Relaxed structures from a DFT study of Ag on Si's site at the 90° Shockley partial in Si (Fd-3m)

They can include metastable forms and reference structures, such as a clean host or a free molecule. Learned potentials proposed many of the starting structures, and made any amorphous part.

The defect in the dipole's cell (AgSi575, charge +1, net moment 0.4 μB), relaxed in r2SCAN:
576
Lattice="18.8602 -18.9094 0.0129 21.0645 18.9094 -0.0214 0 0 15.3992" pbc="T T T"
Si 19.643 -16.15 0.013
Si 21.833 -15.352 0.016
Si 21.738 -12.994 0.011
Si 17.303 -12.195 0.009
Si 23.925 -12.167 0.011
Si 17.266 -9.829 0.008
Si 23.896 -9.825 0.009
Si 19.49 -9.05 0.009
Si 19.518 -6.688 0.012
Si 26.12 -6.706 0.003
Si 8.259 -5.886 0.005
Si 15.07 -5.891 0.003
Si 21.746 -5.903 0.011
Si 28.335 -5.949 0.023
Si 28.366 -3.608 0.028
Si 15.166 -3.526 0.004
Si 21.85 -3.542 0.014
Si 3.677 -2.762 0.017
Si 17.439 -2.753 0.007
Si 24.088 -2.758 0.008
Si 17.74 -0.403 0.016
Si 1.081 0.395 0.028
Si 19.98 0.399 0
Si 20.268 2.749 0.009
Si 7.342 2.787 0.001
Si 13.748 2.895 0.018
Si 29.382 3.435 0.018
Si 22.522 3.538 0.01
Si 15.956 3.609 0.009
Si 29.381 5.836 -0.002
Si 16.017 5.946 0.012
Si 22.626 5.898 0.006
Si 18.229 6.714 0.006
Si 24.873 6.666 0.008
Si 24.898 9.036 0.002
Si 11.642 9.064 -0.004
Si 18.247 9.062 0.008
Si 13.843 9.842 0.031
Si 20.457 9.849 -0.001
Si 27.132 9.821 0.009
Si 20.419 12.207 -0.003
Si 27.104 12.199 -0.003
Si 16.006 12.962 -0.004
Si 22.63 12.991 -0.006
Si 22.531 15.352 -0.009
Si 18.084 16.14 -0.009
Si 3.346 -0.402 0.079
Si 7.629 0.424 0.07
Si 13.81 12.181 0.069
Si 30.541 -2.769 0.158
Si 13.349 0.613 0.264
Si 31.046 -0.456 0.511
Si 11.135 0.615 1.255
Si 33.24 -0.557 1.661
Si 11.718 -3.425 1.805
Si 10.581 2.866 1.761
Si 16.324 -16.141 1.933
Si 18.528 -15.346 1.939
Si 18.422 -12.988 1.934
Si 25.025 -12.962 1.923
Si 13.93 -12.219 1.929
Si 20.631 -12.204 1.935
Si 13.907 -9.836 1.923
Si 20.592 -9.847 1.933
Si 27.186 -9.82 1.911
Si 22.8 -9.056 1.936
Si 29.405 -9.093 1.931
Si 9.434 -9.044 1.935
Si 16.144 -9.048 1.936
Si 29.393 -6.772 1.942
Si 16.17 -6.675 1.94
Si 22.82 -6.708 1.937
Si 9.435 -6.639 1.925
Si 18.415 -5.902 1.938
Si 25.034 -5.94 1.933
Si 11.686 -5.824 1.866
Si 25.1 -3.597 1.94
Si 4.831 -3.54 1.946
Si 18.516 -3.538 1.943
Si 20.767 -2.752 1.935
Si 33.694 -2.847 1.927
Si 14.054 -2.7 1.908
Si 27.657 -0.577 1.943
Si 21.049 -0.4 1.917
Si 23.322 0.383 1.871
Si 37.698 0.406 1.911
Si 23.637 2.731 1.921
Si 30.564 2.697 1.928
Si 4.078 2.757 1.931
Si 16.971 2.759 1.938
Si 19.198 3.547 1.935
Si 25.939 3.466 1.918
Si 32.826 3.472 1.9
Si 6.231 3.604 1.904
Si 12.715 3.729 1.922
Si 26.003 5.848 1.919
Si 19.301 5.904 1.931
Si 32.762 5.864 1.905
Si 12.737 6.037 1.933
Si 28.266 6.61 1.945
Si 14.95 6.745 1.936
Si 21.527 6.694 1.928
Si 8.345 6.766 1.864
Si 28.274 9.017 1.929
Si 14.949 9.076 1.948
Si 21.558 9.056 1.926
Si 23.784 9.839 1.923
Si 17.15 9.856 1.93
Si 17.107 12.202 1.928
Si 23.755 12.206 1.921
Si 19.304 12.992 1.921
Si 25.979 13.002 1.922
Si 19.197 15.345 1.913
Si 21.389 16.142 1.913
Si 21.072 18.502 1.921
Si 31.568 -5.956 2.02
Si 27.322 -2.881 1.972
Si 7.056 -2.71 1.953
Si 14.53 -0.372 2.01
Si 4.479 0.41 1.998
Si 16.747 0.403 1.963
Si 31.51 -3.613 2.099
Si 6.791 -0.344 2.105
Ag 29.912 0.35 2.473
Si 11.235 -0.343 3.462
Si 34.221 0.352 3.672
Si 9.472 3.681 3.696
Si 26.087 -9.079 3.845
Si 12.778 -9.03 3.842
Si 12.791 -6.63 3.822
Si 10.657 -2.65 3.752
Si 24.298 -0.417 3.824
Si 36.542 -0.409 3.776
Si 26.541 0.314 3.796
Si 1.098 0.401 3.842
Si 33.997 2.722 3.822
Si 13.689 2.783 3.828
Si 22.534 3.534 3.843
Si 36.221 3.539 3.832
Si 22.637 5.899 3.846
Si 9.452 6.006 3.766
Si 31.617 6.632 3.842
Si 24.886 6.671 3.838
Si 24.915 9.049 3.841
Si 20.446 9.838 3.85
Si 27.155 9.848 3.845
Si 20.409 12.196 3.846
Si 27.148 12.244 3.841
Si 22.619 12.981 3.843
Si 22.512 15.34 3.837
Si 18.088 16.153 3.832
Si 19.647 -16.148 3.864
Si 21.836 -15.348 3.867
Si 15.071 -13.002 3.853
Si 21.733 -12.996 3.861
Si 17.293 -12.211 3.858
Si 23.927 -12.201 3.858
Si 10.549 -9.871 3.856
Si 23.887 -9.858 3.858
Si 17.263 -9.845 3.857
Si 19.486 -9.062 3.858
Si 26.086 -6.753 3.861
Si 19.515 -6.701 3.859
Si 28.304 -6.054 3.872
Si 15.052 -5.868 3.863
Si 21.738 -5.912 3.86
Si 8.322 -5.808 3.859
Si 28.312 -3.751 3.9
Si 21.837 -3.555 3.858
Si 34.786 -3.587 3.867
Si 15.124 -3.491 3.87
Si 8.309 -3.392 3.851
Si 3.652 -2.771 3.86
Si 24.061 -2.77 3.86
Si 17.417 -2.741 3.868
Si 3.331 -0.41 3.866
Si 17.723 -0.39 3.924
Si 13.431 0.426 3.902
Si 19.994 0.396 3.874
Si 27.025 2.648 3.861
Si 20.279 2.748 3.856
Si 7.298 2.889 3.855
Si 29.388 3.315 3.912
Si 15.905 3.557 3.858
Si 29.382 5.767 3.877
Si 15.995 5.911 3.86
Si 18.21 6.692 3.853
Si 11.645 6.772 3.854
Si 18.236 9.044 3.85
Si 11.637 9.093 3.862
Si 13.849 9.835 3.873
Si 13.824 12.164 3.901
Si 16.006 12.975 3.857
Si 30.423 -2.833 4.075
Si 7.705 0.599 4.121
Si 29.767 -0.634 4.722
Si 9.908 0.605 5.123
Si 27.595 -0.657 5.628
Si 10.45 2.848 5.628
Si 11.707 -3.435 5.737
Si 33.38 -0.43 5.707
Si 37.685 0.395 5.696
Si 8.358 6.742 5.717
Si 21.093 18.508 5.736
Si 16.304 -16.153 5.781
Si 18.512 -15.359 5.788
Si 18.413 -13 5.787
Si 25.024 -12.95 5.797
Si 13.942 -12.204 5.777
Si 20.622 -12.214 5.787
Si 20.581 -9.859 5.787
Si 13.915 -9.829 5.766
Si 27.193 -9.836 5.765
Si 9.43 -9.052 5.781
Si 22.788 -9.073 5.783
Si 29.4 -9.074 5.801
Si 16.149 -9.047 5.779
Si 29.396 -6.755 5.815
Si 16.177 -6.679 5.778
Si 22.8 -6.729 5.788
Si 9.432 -6.649 5.78
Si 25.007 -5.968 5.785
Si 18.42 -5.906 5.782
Si 11.678 -5.832 5.76
Si 4.815 -3.557 5.775
Si 25.049 -3.639 5.795
Si 18.525 -3.546 5.782
Si 27.248 -2.939 5.801
Si 20.773 -2.753 5.784
Si 33.689 -2.789 5.785
Si 7.025 -2.713 5.767
Si 14.014 -2.695 5.818
Si 21.062 -0.403 5.792
Si 4.319 0.403 5.817
Si 16.589 0.41 5.847
Si 23.301 0.396 5.772
Si 23.616 2.744 5.774
Si 4.081 2.768 5.78
Si 16.958 2.754 5.786
Si 19.194 3.54 5.777
Si 25.9 3.502 5.761
Si 32.859 3.511 5.777
Si 6.24 3.624 5.799
Si 12.663 3.583 5.755
Si 12.706 5.929 5.764
Si 19.299 5.901 5.777
Si 25.986 5.872 5.768
Si 32.787 5.883 5.766
Si 28.245 6.63 5.778
Si 14.916 6.704 5.783
Si 21.529 6.685 5.771
Si 14.932 9.047 5.795
Si 21.557 9.047 5.771
Si 28.266 9.027 5.768
Si 17.141 9.825 5.774
Si 23.784 9.826 5.767
Si 17.11 12.17 5.768
Si 23.75 12.194 5.764
Si 19.3 12.99 5.768
Si 25.972 12.987 5.763
Si 19.201 15.348 5.759
Si 21.395 16.144 5.761
Si 31.598 -6.002 5.85
Si 31.567 -3.681 5.909
Si 6.527 -0.378 5.88
Si 14.266 -0.333 5.948
Si 30.644 2.661 5.88
Si 31.207 0.361 6.227
Si 9.814 -0.375 7.309
Si 10.406 -2.683 7.595
Si 26.71 0.327 7.595
Si 34.502 0.366 7.592
Si 9.468 3.671 7.588
Si 9.444 5.993 7.644
Si 19.645 -16.152 7.713
Si 21.834 -15.352 7.716
Si 15.072 -12.995 7.707
Si 21.739 -12.994 7.712
Si 17.293 -12.203 7.712
Si 23.925 -12.167 7.712
Si 10.549 -9.866 7.709
Si 17.26 -9.837 7.71
Si 23.897 -9.825 7.71
Si 12.783 -9.051 7.692
Si 19.484 -9.055 7.711
Si 26.105 -9.045 7.69
Si 12.812 -6.666 7.671
Si 19.512 -6.693 7.713
Si 26.123 -6.707 7.707
Si 8.258 -5.886 7.703
Si 15.066 -5.895 7.704
Si 21.737 -5.907 7.713
Si 28.337 -5.941 7.732
Si 28.378 -3.598 7.744
Si 34.799 -3.628 7.683
Si 8.182 -3.513 7.694
Si 15.164 -3.528 7.705
Si 21.836 -3.546 7.718
Si 3.676 -2.763 7.714
Si 17.436 -2.754 7.707
Si 24.065 -2.761 7.714
Si 17.739 -0.403 7.715
Si 24.411 -0.414 7.664
Si 36.715 -0.409 7.655
Si 1.083 0.393 7.72
Si 19.978 0.398 7.698
Si 20.268 2.749 7.705
Si 27.022 2.684 7.67
Si 34.018 2.705 7.7
Si 7.342 2.785 7.7
Si 13.75 2.895 7.717
Si 29.333 3.427 7.725
Si 22.522 3.538 7.701
Si 36.228 3.549 7.696
Si 15.958 3.611 7.708
Si 29.363 5.822 7.707
Si 16.017 5.949 7.71
Si 22.625 5.898 7.7
Si 31.609 6.642 7.688
Si 11.649 6.735 7.686
Si 18.23 6.714 7.703
Si 24.873 6.665 7.697
Si 24.897 9.034 7.696
Si 11.645 9.056 7.696
Si 18.247 9.062 7.703
Si 13.85 9.825 7.728
Si 20.457 9.848 7.697
Si 27.133 9.815 7.697
Si 20.418 12.205 7.693
Si 27.104 12.195 7.691
Si 16.017 12.945 7.69
Si 22.63 12.989 7.691
Si 22.529 15.35 7.687
Si 18.099 16.135 7.686
Si 3.347 -0.403 7.774
Si 7.628 0.423 7.77
Si 13.824 12.157 7.762
Si 30.589 -2.847 7.864
Si 13.353 0.613 7.963
Si 31.15 -0.611 8.397
Si 11.138 0.614 8.953
Si 33.351 -0.604 9.377
Si 11.718 -3.423 9.504
Si 10.582 2.865 9.46
Si 16.33 -16.144 9.63
Si 18.532 -15.345 9.637
Si 18.425 -12.988 9.633
Si 25.026 -12.965 9.623
Si 13.898 -12.253 9.629
Si 20.633 -12.2 9.634
Si 13.892 -9.86 9.623
Si 20.596 -9.842 9.632
Si 27.187 -9.826 9.61
Si 16.131 -9.062 9.635
Si 29.405 -9.102 9.63
Si 9.431 -9.039 9.633
Si 22.804 -9.046 9.635
Si 29.398 -6.784 9.64
Si 16.162 -6.685 9.64
Si 22.829 -6.695 9.635
Si 9.434 -6.636 9.624
Si 18.407 -5.907 9.638
Si 25.044 -5.915 9.63
Si 11.685 -5.822 9.565
Si 25.13 -3.564 9.635
Si 4.829 -3.542 9.643
Si 18.509 -3.542 9.644
Si 33.744 -2.897 9.631
Si 20.757 -2.753 9.638
Si 14.055 -2.698 9.608
Si 21.034 -0.399 9.626
Si 27.594 -0.439 9.605
Si 23.298 0.39 9.585
Si 37.716 0.405 9.6
Si 23.622 2.739 9.622
Si 4.079 2.756 9.63
Si 16.974 2.761 9.639
Si 32.735 3.386 9.614
Si 19.202 3.547 9.635
Si 25.916 3.488 9.617
Si 6.231 3.602 9.603
Si 12.716 3.728 9.622
Si 32.723 5.802 9.608
Si 19.302 5.905 9.63
Si 25.992 5.864 9.619
Si 12.739 6.034 9.633
Si 28.25 6.634 9.641
Si 14.952 6.743 9.638
Si 21.529 6.693 9.627
Si 8.345 6.761 9.564
Si 28.267 9.03 9.626
Si 21.557 9.055 9.625
Si 23.785 9.835 9.622
Si 17.154 9.851 9.631
Si 17.113 12.195 9.629
Si 23.754 12.203 9.62
Si 19.308 12.988 9.622
Si 25.978 12.999 9.618
Si 19.204 15.34 9.613
Si 21.394 16.139 9.612
Si 21.083 18.5 9.616
Si 31.59 -6.012 9.723
Si 27.346 -2.796 9.666
Si 7.053 -2.711 9.652
Si 14.533 -0.371 9.712
Si 4.475 0.407 9.698
Si 16.752 0.405 9.665
Si 30.384 2.646 9.708
Si 14.953 9.072 9.652
Si 31.569 -3.688 9.789
Si 6.788 -0.345 9.805
Si 29.787 0.344 10.009
Si 11.235 -0.342 11.161
Si 34.29 0.35 11.363
Si 9.472 3.679 11.396
Si 15.071 -13.004 11.547
Si 26.089 -9.075 11.541
Si 12.777 -9.026 11.539
Si 12.791 -6.628 11.52
Si 10.656 -2.648 11.451
Si 24.297 -0.406 11.536
Si 36.585 -0.411 11.476
Si 1.096 0.4 11.545
Si 26.517 0.364 11.504
Si 34.001 2.714 11.507
Si 13.69 2.783 11.529
Si 36.222 3.54 11.522
Si 9.453 6.003 11.466
Si 31.612 6.642 11.539
Si 24.884 6.673 11.547
Si 24.914 9.052 11.545
Si 27.151 9.858 11.546
Si 20.41 12.195 11.549
Si 27.145 12.25 11.541
Si 22.62 12.98 11.544
Si 22.512 15.339 11.539
Si 18.102 16.147 11.537
Si 19.652 -16.148 11.561
Si 21.839 -15.346 11.566
Si 21.736 -12.994 11.559
Si 17.294 -12.21 11.554
Si 23.929 -12.199 11.556
Si 10.549 -9.865 11.552
Si 23.889 -9.855 11.556
Si 17.264 -9.845 11.554
Si 19.488 -9.059 11.556
Si 19.518 -6.699 11.557
Si 26.089 -6.748 11.554
Si 28.304 -6.047 11.558
Si 15.052 -5.867 11.562
Si 21.741 -5.906 11.558
Si 8.32 -5.804 11.558
Si 28.322 -3.74 11.568
Si 34.808 -3.608 11.582
Si 15.124 -3.49 11.57
Si 21.842 -3.549 11.556
Si 8.308 -3.39 11.55
Si 3.652 -2.773 11.561
Si 24.067 -2.761 11.553
Si 17.416 -2.74 11.57
Si 3.329 -0.411 11.568
Si 17.724 -0.389 11.63
Si 13.432 0.426 11.602
Si 19.997 0.398 11.587
Si 26.993 2.695 11.576
Si 20.28 2.75 11.561
Si 7.298 2.888 11.555
Si 29.324 3.442 11.643
Si 22.535 3.536 11.553
Si 15.906 3.558 11.559
Si 29.358 5.834 11.593
Si 15.996 5.911 11.563
Si 22.635 5.901 11.551
Si 18.212 6.692 11.555
Si 11.646 6.769 11.554
Si 18.237 9.045 11.555
Si 11.64 9.088 11.562
Si 13.854 9.826 11.585
Si 20.447 9.837 11.552
Si 13.833 12.153 11.619
Si 16.016 12.959 11.565
Si 30.456 -2.873 11.718
Si 7.703 0.598 11.821
Si 29.891 -0.623 12.193
Si 9.907 0.604 12.823
Si 27.704 -0.626 13.246
Si 10.449 2.848 13.329
Si 11.707 -3.432 13.436
Si 33.437 -0.414 13.382
Si 37.687 0.397 13.411
Si 8.359 6.744 13.415
Si 21.093 18.508 13.446
Si 16.312 -16.149 13.471
Si 18.519 -15.355 13.483
Si 18.417 -12.995 13.482
Si 25.024 -12.949 13.495
Si 13.951 -12.194 13.471
Si 20.626 -12.209 13.485
Si 20.587 -9.852 13.484
Si 13.919 -9.82 13.462
Si 27.194 -9.832 13.462
Si 22.795 -9.063 13.479
Si 29.402 -9.07 13.495
Si 9.431 -9.043 13.479
Si 16.154 -9.042 13.476
Si 16.18 -6.675 13.476
Si 22.812 -6.716 13.483
Si 29.396 -6.748 13.503
Si 9.433 -6.643 13.479
Si 18.424 -5.902 13.481
Si 25.022 -5.949 13.477
Si 11.679 -5.829 13.458
Si 4.816 -3.556 13.477
Si 25.079 -3.614 13.48
Si 18.53 -3.543 13.482
Si 27.287 -2.907 13.47
Si 20.78 -2.75 13.484
Si 33.685 -2.781 13.478
Si 7.026 -2.712 13.468
Si 14.014 -2.693 13.518
Si 21.078 -0.401 13.504
Si 4.317 0.403 13.519
Si 16.587 0.41 13.549
Si 23.327 0.396 13.494
Si 23.62 2.747 13.489
Si 30.649 2.716 13.528
Si 4.081 2.768 13.48
Si 16.958 2.753 13.487
Si 19.194 3.541 13.48
Si 25.902 3.507 13.497
Si 32.875 3.53 13.457
Si 6.24 3.625 13.499
Si 12.662 3.584 13.455
Si 12.706 5.929 13.466
Si 19.3 5.901 13.48
Si 25.986 5.879 13.483
Si 32.796 5.899 13.456
Si 14.916 6.703 13.488
Si 21.529 6.686 13.476
Si 28.236 6.667 13.494
Si 14.933 9.046 13.506
Si 21.557 9.048 13.474
Si 28.261 9.051 13.477
Si 17.142 9.825 13.482
Si 23.784 9.828 13.472
Si 17.111 12.17 13.481
Si 23.75 12.195 13.467
Si 19.301 12.99 13.473
Si 25.972 12.988 13.466
Si 19.202 15.349 13.468
Si 21.396 16.144 13.467
Si 31.591 -5.977 13.553
Si 31.549 -3.644 13.614
Si 6.525 -0.378 13.581
Si 14.265 -0.332 13.648
Si 31.26 0.414 13.742
Si 9.813 -0.375 15.009
Si 10.407 -2.683 15.295
Si 26.854 0.293 15.302
Si 34.477 0.389 15.31
Si 9.468 3.673 15.287
Si 9.443 5.996 15.343
Si 15.083 -12.981 15.402
Si 10.555 -9.853 15.404
Si 12.791 -9.043 15.389
Si 26.105 -9.045 15.386
Si 12.815 -6.66 15.369
Si 34.774 -3.606 15.393
Si 8.183 -3.513 15.395
Si 24.489 -0.419 15.368
Si 36.694 -0.405 15.368
Si 27.072 2.666 15.384
Si 34.043 2.739 15.381
Si 36.25 3.563 15.383
Si 11.648 6.741 15.385
Si 31.625 6.659 15.381
